DFT results

Mn3Cr2O8 in C2/m was studied in r2SCAN+U shifted to the HSE06 gap, where its index of refraction at 589 nm for light polarized 20° from the c-axis equals 2.26, its refractive index at 589 nm for light polarized at 25° to a equals 2.51 and its index of refraction at 589 nm for light polarized almost perpendicular to the ac-plane equals 2.62.
SrYCuSe2S in Cmcm was studied in r2SCAN shifted to the HSE06 gap, where its index of refraction for a-polarized light (589 nm) equals 2.73, its b-axis refractive index at 589 nm equals 2.66 and its nc(589 nm) equals 2.70.